Within PBE, a sheet of Sn2Ge2P2IBr (-0.75% biaxial strain in its plane) is found to have an electron band mass of 0.21 m_e.
Within PBEsol, Ta2WC3 (space group C2/m) is found to have a lowest zone-centre optic mode frequency (negative when imaginary) of 68.26 1/cm.
Within r²SCAN, MnVO3F2 (space group P21/m) is found to have a magnetization M of 0.57 Bohr magnetons per atom.
Within PET-OMat-S (machine-learned potential), IrCoNiSi6 (space group I4mm) is found to have a formation energy per atom of -0.44 eV atom⁻¹.
SnAs2Se4 (space group I-4m2) was studied in r²SCAN, where its atomic volume equals 24.4 Å³ per atom.
Within PBEsol, a sheet of InTe is found to have an average in-plane Young's modulus of the sheet of 18.77 N/m.
Mg3Cd4HgSe8 (space group Pm) (-2% biaxial strain in the (010) plane) was studied in revPBE+D3, where its computed smallest direct gap equals 1.184 eV.
ordered Mg0.5Cd0.5S (space group R3m) (-1% biaxial strain in the (0001) plane) was studied in PBE, where its electron band mass equals 0.20 m_e.
Ba3CdF8 (space group Pm) (+2.4% uniaxial strain along [100]) was studied in PBE, where its computed smallest direct gap equals 4.366 eV.
Within PBE, HfN (hafnium(III) nitride) (space group P6_3/mmc) is found to have a mean density of states in a window of roughly ±0.2 eV centred on E_F of 0.256 states/eV per atom, a polycrystalline shear modulus in the Voigt-Reuss-Hill approximation of 173.6 GPa, an aggregate Young's modulus Y (VRH) of 427.0 GPa, an elastic tensor component C11 of 535.4 GPa, an elastic tensor component C12 of 141.3 GPa and an elastic tensor component C13 of 113.1 GPa. As measured, HfN (cubic, Fm-3m) has a shear modulus of 202 GPa. As measured, HfN (fcc, Fm-3m) has a Young's modulus of 530 GPa.
Within rev-vdW-DF2, Al3B5N8 (space group Imm2) (at 4.5 GPa) (remark: doubtful) is found to have a harmonic mean of the directional hole effective masses of 1.189 m_e.
Within HSE06@PBE, Ge2SnSiO8 (space group Pm) (+1% biaxial strain in the (001) plane, other dimensions held) is found to have a computed smallest direct gap of 3.304 eV.